According to optB88-vdW//r2SCAN+rVV10, the reaction HfCp(NMe2)3 → Hf(C5H5)(NMe2)2* + NMe2* (HfCp(NMe2)3 = (cyclopentadienyl)tris(dimethylamido)hafnium) at a full inhibitor layer of diethyl sulfide (bound by Et2S → C2H5S* + C2H5*; 2.5 per nm²) on clean Ru(0001) surface (1.57 nm² supercell) (remark: not checked against measurements; the inhibitors move aside, over an unknown barrier) has a ΔE, separated reactants → adsorbed products of 1.18 eV.

At the r2SCAN+rVV10 level, a free-standing (-111) slab of monoclinic (P21/c) ZrO2 with 6 cation layers (p(2×1) cell, clean slab) (remark: not checked against measurements; the k-mesh can miss a band edge) shows an EA (bulk band edge, mean of both faces) of 3.02 eV.

At the RPBE//rev-vdW-DF2 level, the reaction SiFI3* → SiFI2* + I* on Ni/Si-terminated NiSi(111) (remark: not checked against measurements) shows a ΔrE for separately adsorbed species of -1.54 eV.

According to CCSD(T)//ωB97X-D3(BJ), the gas-phase dissociative ionization e⁻ + ZnMe(NEtMe) → ZnMe⁺ + NEtMe + 2 e⁻ (remark: not checked against measurements) has a thermochemical onset at 0 K of 10.49 eV.